DFT results

MACE-MPA-0 (machine-learned potential) run on Th2P2SeS [P21/m], 2 + 2 superlattice finished: E_form = -1.50 eV atom⁻¹
rSCAN run on CdSiSeTe2, isolated sheet (remark: doubtful: it includes the strain energy of another functional's geometry) finished: E_form = -0.10 eV atom⁻¹
optB88-vdW run on tetragonal LaPd2Ga2 intermetallic [P4/nmm] finished: E_form = -0.83 eV atom⁻¹
PBEsol run on hexagonal TiSi2C3 [P6_3mc] finished: E_form = -0.14 eV atom⁻¹
r2SCAN run on tetragonal NiPtAg2Cu4 intermetallic [P4/mmm], 1/1 superlattice (remark: doubtful: it includes the strain energy of another functional's geometry) finished: E_form = 0.06 eV atom⁻¹
SevenNet-l3i5 (machine-learned potential) run on orthorhombic magnesium zinc oxide (MgZnO2) [Pmc2_1] finished: E_form = -2.04 eV atom⁻¹
PBE+D3(BJ) run on monoclinic niobium molybdenum sulfide (NbMoS4) [Cm] finished: E_form = -1.08 eV atom⁻¹
PBEsol run on orthorhombic Nb2AsP [Imm2] finished: E_form = -0.92 eV atom⁻¹
PBE run on orthorhombic VTiSiGe [Pmmn], 1/1 superlattice (remark: doubtful: it includes the strain energy of another functional's geometry) finished: E_form = -0.35 eV atom⁻¹
RPBE run on tetragonal Sn2Cs2IBrCl4 [P4/mmm], 2/2 superlattice (remark: doubtful: it includes the strain energy of another functional's geometry) finished: E_form = -1.56 eV atom⁻¹
PBEsol run on tetragonal Zn4S2TeSe [P-4m2], 3/3 superlattice finished: E_form = -0.64 eV atom⁻¹
PBEsol run on tetragonal RuTiLaKO6 [P4/mmm], 2/2 superlattice finished: E_form = -2.50 eV atom⁻¹
r2SCAN run on tetragonal SnHfPbBaO6 [P4mm], 1/1 superlattice finished: E_form = -2.68 eV atom⁻¹
optB88-vdW run on TaMoSe2S2 [P-6m2], 2 + 2 superlattice (remark: doubtful: it includes the strain energy of another functional's geometry) finished: E_form = -0.88 eV atom⁻¹
r2SCAN run on cubic Ni2AgSn intermetallic [Fm-3m] (remark: doubtful: it includes the strain energy of another functional's geometry) finished: E_form = 0.02 eV atom⁻¹
LDA run on MoSeTe, isolated sheet (remark: doubtful: it includes the strain energy of another functional's geometry) finished: E_form = -0.40 eV atom⁻¹